NbWS₄ in P2/m
functional: r²SCAN+D3(BJ)
remark: doubtful: the result may have an error that comes from the set-up or the analysis
reflectance at 589 nm: 27.05 %
refractive index at 589 nm: 1.386
extinction coefficient at 589 nm: 1.381